{"formula": "Gd3ScO", "sg": "Pm-3m", "case": "at 6 GPa", "xc": "DFT (PBEsol)", "remark": "not the ground state", "D(E) averaged from about 0.2 eV below to about 0.2 eV above EF [states/eV per atom]": 0.873, "electron spin polarization in an energy window around EF [%]": -26.28, "maximum site-projected spin moment [μ_B]": 6.916}
{"formula": "LaPd2Au4", "sg": "I4/mmm", "case": "on the lattice of SrPd2Au4", "xc": "WC", "D(E) averaged from about 0.2 eV below to about 0.2 eV above EF [states/eV per atom]": 0.402}